At the DFT-r2SCAN level, Y2WO3(SeO3)3 (space group P-1) shows an electric field gradient (EFG) V_zz at tungsten nuclei of 24.3 ×10²¹ V/m² and a η_Q(W) of 0.71.